Simulation summary

When a KNbO3(001) thin-film capacitor (polar tetragonal P4mm phase) with Ni-terminated NiAl(001) electrodes at zero bias (short circuit) (16 cation planes thick, ending in NbO2 below and KO above, CsCl-type NiAl strained to fit the film, abrupt single-domain model, polarized toward the top interface, reached by spontaneous reversal from the opposite polarity, planes counted from the interface that the polarization points away from) is calculated with r2SCAN+rVV10 (remark: not checked against measurements), the out-of-plane polar shift between the cation and anion sublattices at cation layer 13 is 0.15 angstrom, the out-of-plane polar shift between the cation and anion sublattices at cation layer 14 is 0.08 angstrom, the out-of-plane polar shift between the cation and anion sublattices at cation layer 15 is 0.17 angstrom and the out-of-plane polar shift between the cation and anion sublattices at cation layer 16 is -0.17 angstrom.
We ran r2SCAN+rVV10 on a shorted capacitor of tetragonal (P4mm) PbZr0.5Ti0.5O3 (001) between Ir-ended IrAl(001) electrodes (16 cation planes thick, ending in (Zr,Ti)O2 below and PbO above, ordered alloy, CsCl-type IrAl strained to fit the film, abrupt single-domain model, polarized toward the top interface, planes counted from the interface that the polarization points away from) (remark: not checked against measurements; the electrode is strained by up to 5.7%) and found that its out-of-plane polar shift between the cation and anion sublattices at cation layer 13 is 0.36 angstrom, its out-of-plane polar shift between the cation and anion sublattices at cation layer 14 is 0.47 angstrom, its out-of-plane polar shift between the cation and anion sublattices at cation layer 15 is 0.37 angstrom and its out-of-plane polar shift between the cation and anion sublattices at cation layer 16 is 0.45 angstrom.